| Crystal | Case | Functional | Remark | ω(O-H), harmonic stretch [cm^-1] | O-H bond length [Å] | QTAIM charge of H [e] |
|---|---|---|---|---|---|---|
| hydrogen interstitial in low-density a-InGaZnO4 with a density of 4.75 g cm⁻³ | charge state -1, OH group bound to Ga (1.85 Å) and Zn (1.93 Å) through O, H···O distance to the next O 1.55 Å | DFT (r2SCAN) | a learned potential made the glass; this method's wavenumbers just missed their lab check | 2757 | 1.014 | 0.64 |